Calculations on a sulfur atom occupying an oxygen lattice site in monoclinic hafnium dioxide in P2_1/c, No. 14 (charge +3, spin 1/2, on the O site with 3 Hf at a mean 2.08 Å, about C1 symmetry, nucleus: Hf with 7 O at 2.02 to 2.24 Å and 1 S at 3.23 Å, 3.23 Å from the atom with the most spin) with r²SCAN on HSE06 geometries (remark: this charge is never the stable one) yield a spin density integrated over the atom's Voronoi cell of 0.004 electrons.

With PBEsol on HSE06 geometries, we obtain for an interstitial rhenium atom in diamond cubic elemental silicon in Fd-3m, No. 227 (charge -1, spin 1, about Td symmetry, nucleus: Si with 4 Si at 2.36 Å, 6.08 Å from the atom with the most spin, mean of 24 alike) (remark: sensitive to the k-mesh) a spin density integrated over the atom's Voronoi cell of 0.007 electrons.

Calculations on a germanium atom occupying a silicon lattice site in beta-trisilicon tetranitride (charge -1, spin 1/2, about Cs symmetry, nucleus: Si with 4 N at 1.73 to 1.74 Å, 4.51 Å from the atom with the most spin) with PBEsol on HSE06 geometries (remark: this charge is never the stable one) yield a spin density integrated over the atom's Voronoi cell of 0.005 electrons.

With r²SCAN on HSE06 geometries, we obtain for a silicon atom occupying a zirconium lattice site in m-zirconium oxide (charge -1, spin 1/2, about C1 symmetry, nucleus: Si with 3 O at 1.66 to 1.69 Å, part of the defect and with the most spin) a spin density integrated over the atom's Voronoi cell of 0.609 electrons.

With r²SCAN on HSE06 geometries, we obtain for a tungsten atom occupying a silicon lattice site in 4H-carborundum (4H polytype, charge -1, spin 3/2, on the hexagonal site of Si, about C3v symmetry, nucleus: C with 3 Si at 1.85 to 1.86 Å and 1 W at 2.03 Å, 2.03 Å from the atom with the most spin, mean of 3 alike) a spin density integrated over the atom's Voronoi cell of 0.073 electrons.

Calculations on a complex of a germanium vacancy and boron at a substitutional site in alpha-germanium (at the measured lattice, charge 0, spin 1/2, about Cs symmetry, nucleus: Ge with 3 Ge at 2.47 to 2.54 Å, 3.61 Å from the atom with the most spin, mean of 2 alike) with DD-PBE0 on HSE06 geometries (remark: sensitive to the k-mesh) yield a spin density integrated over the atom's Voronoi cell of 0.032 electrons.

Calculations on Cu on Ti's site in anatase TiO2 in I41/amd (charge -1, spin 1, about D2d symmetry, nucleus: Ti with 6 O at 1.90 to 2.01 Å, 3.01 Å from the atom with the most spin, mean of 4 alike) with DFT-HSE06 yield a spin density integrated over the atom's Voronoi cell of -0.004 electrons, a site-projected net spin of s character (PAW sphere) of -0.001 electrons and a d-projected spin magnetization within the atom's PAW sphere of -0.005 electrons.

With PBEsol on HSE06 geometries, we obtain for the indium self-interstitial in ZB indium(III) phosphide (charge +2, spin 1/2, about Td symmetry, nucleus: P with 5 In at 2.62 to 2.69 Å, 2.62 Å from the atom with the most spin, mean of 4 alike) a spin density integrated over the atom's Voronoi cell of 0.054 electrons.

Calculations on a vacancy of Hf next to a vacancy of O in HfZrO4 in Pc (polar orthorhombic phase, Hf and Zr in alternate (001) planes, charge -3, spin 1/2, on the O site with 2 Hf and 1 Zr at a mean 2.11 Å, about C1 symmetry, nucleus: Hf with 6 O at 2.02 to 2.23 Å, 3.54 Å from the atom with the most spin) with DD-PBE0 on HSE06 geometries yield a spin density integrated over the atom's Voronoi cell of 0.199 electrons.

Calculations on a vacancy of Sn in rutile SnO2 in P42/mnm (charge -2, spin 1, about Ci symmetry, nucleus: Sn with 6 O at 1.96 to 2.10 Å, 3.83 Å from the atom with the most spin, mean of 2 alike) with r²SCAN on HSE06 geometries (remark: this charge is never the stable one) yield a spin density integrated over the atom's Voronoi cell of -0.001 electrons.

Calculations on a phosphorus atom occupying a silicon lattice site in sinoite (disilicon dinitride oxide) (charge 0, spin 1/2, about C1 symmetry, nucleus: Si with 1 O at 1.65 Å and 3 N at 1.72 to 1.73 Å, 3.02 Å from the atom with the most spin) with DFT-HSE06 (remark: this charge is never the stable one) yield a spin density integrated over the atom's Voronoi cell of 0.005 electrons, a site-projected net spin of s character (PAW sphere) of -0.001 electrons, a p-orbital spin population in the atom's PAW sphere of 0.001 electrons and a d-projected spin magnetization within the atom's PAW sphere of 0.002 electrons.

With r²SCAN on HSE06 geometries, we obtain for Ti on C's site in C in Fd-3m (charge -1, spin 1/2, about D2d symmetry, nucleus: Ti with 12 C at 1.85 to 2.58 Å, part of the defect and with the most spin) a spin density integrated over the atom's Voronoi cell of 0.655 electrons.